First-principles data

Task: estimate the DFT (PBE) result for HfZrCrN₃ (space group P3m1).
Answer: net magnetic moment μ 0.34 μB/atom

Q: What does PBE+D3(BJ) give for AgBiAsI (space group R3m) (remark: doubtful)?
A: The elastic stiffness coefficient c44 is 7.13 GPa, the isotropic Poisson ratio (VRH) is 0.392, the longitudinal wave velocity of the polycrystalline aggregate is 2.768 km/s, the polycrystalline transverse sound velocity is 1.165 km/s and the Debye temperature from elastic constants is 129.9 K.